NbIrP (space group P-62m, no. 189) / r2SCAN / calculated energy band gap: 0.00 eV
ordered As2Se1.5Te1.5 (space group Cm, no. 8), -3% biaxial strain parallel to (100) / LDA / calculated energy band gap: 0.43 eV; vs measured: unstrained As2Se1.5Te1.5 (alloy, amorphous): optical gap = 0.94 eV (optical absorption edge)
HfZrSnS6 (space group R3), at 2 GPa / SG4 / calculated energy band gap: 0.27 eV
Hf2V3Pt (space group R-3m), -1.5% uniaxial strain along [0001] / HSEsol+SOC / calculated energy band gap: 0.00 eV
SnBr2 (space group C2/m) / rVV10 / calculated energy band gap: 1.69 eV; vs measured: SnBr2 (Pnma): band gap = 3.4 eV
ordered Ga2S2Te0.5Se0.5 (space group Imm2, no. 44) / DD-r2SCANH / calculated energy band gap: 3.57 eV
ordered In2CS0.5Se0.5 (space group I-4, no. 82) / HSE12s / calculated energy band gap: 1.36 eV
V5RuGa2 (space group P-4m2) / HSE06 / calculated energy band gap: 0.00 eV